DFT results

formula  space group  system  functional  remark  result
ZnGa6Al  P4/mmm  at 10 GPa  PBEsol  doubtful: it relaxed to a cell whose proportions differ from the given one's by over 8%  DOS within ~0.2 eV of EF 0.317 states/eV per atom
YSrBaSbO6  I-4  -  HSE06  -  density 6.098 g/cm^3; mean NN distance 2.157 Å; a-axis length 5.869 Å; c 8.404 Å; Sb-site bond length averaged over the 6 nearest neighbours 1.988 Å
NbTaZr  P3m1  -  r²SCAN  -  DOS within ~0.2 eV of EF 1.328 states/eV per atom; Fermi velocity averaged over the Fermi surface 3.025 10⁵ m/s
NiIr8  I4/mmm  +1.5% axial strain along [100] at fixed cross-section  HSE06  -  calculated Eg 0.00 eV
CuNa2SbS4  Amm2  biaxially strained by -3% in the (001) plane  HSE06  doubtful  DOS within ~0.2 eV of EF 0.367 states/eV per atom
Hg2ZnMg3S4Se2  P1  -  PET-OMAD-S (machine-learned potential)  -  mean atomic volume 23.8 Å3/atom
CCl3F3Si  C2/m  -  HSE06+D3  -  calculated Eg (direct) 7.931 eV
ordered Mg0.25Zn0.25Hg0.5Se0.25Te0.75  Amm2  -  r²SCAN  -  harmonic mean of the directional hole effective masses 0.407 m₀; energy relative to the Pmm2 ordering 2.719 meV/atom
Cr2Ru3Sn  P4/mmm  -  r²SCAN  -  calculated Eg 0.00 eV
ordered Mg4Ag3Al0.5In0.5  I4/mmm  -  PBEsol  -  mean atomic volume 18.5 Å3/atom
SnHf3S7Se  P3m1  -  PET-OMat-S+D3(BJ) (machine-learned potential)  -  elastic stiffness coefficient c44 13.01 GPa; Poisson's ratio (Voigt–Reuss–Hill average) 0.229
ordered In0.4Sc0.2Al0.4N  I-4m2  -  PET-OMAD-S (machine-learned potential)  -  formation energy from the elements -0.87 eV atom⁻¹
AlIrVLi  F-43m  -  optB86b-vdW  -  isotropic shear modulus μ (Hill approximation) 94.11 GPa; Hill-averaged Young's modulus 238.4 GPa; elastic stiffness coefficient c11 246.9 GPa; elastic stiffness coefficient c12 132.3 GPa; elastic stiffness coefficient c44 131.3 GPa; Poisson's ratio (Voigt–Reuss–Hill average) 0.267
LaAu2InO4  C2/m  -  SevenNet-l3i5 (machine-learned potential)  -  lowest ω_opt(Γ) (< 0 if imaginary) 58.62 cm^-1
Ti2Rh4Ni2B  I4/mmm  -  PBEsol+SOC  -  DOS within ~0.2 eV of EF 0.644 states/eV per atom
GaCo2Mn4Si  P-4m2  biaxially strained by -1.2% in the (001) plane  MS-PBEl  doubtful  net spin moment 0.62 μB per atom
Al4Pd7NiHf4  P-43m  -  r2SCAN+rVV10  -  formation energy from the elements -0.80 eV atom⁻¹
B6Bi  R-3m  -  PBEsol  -  mean atomic volume 10.6 Å3/atom
NiCu2Ir5  R-3m  -  PBEsol  -  DOS within ~0.2 eV of EF 1.385 states/eV per atom
CrVO2  R-3m  magnetic ordering: 120° spiral  WC  -  net spin moment 0.00 μB per atom
ordered Ba0.5Ca0.5Mg2P2  Cmme  -  PBEsol  -  formation energy from the elements -0.83 eV atom⁻¹
InNb8  I4/mmm  -  HSE06  -  mean atomic volume 18.3 Å3/atom
CuMn7O8  P4/mmm  -  HSE06  not the ground state  calculated Eg 0.00 eV
MnLi2Cl4  I-42m  -  HSE06  -  maximum site-projected spin moment 4.292 μ_B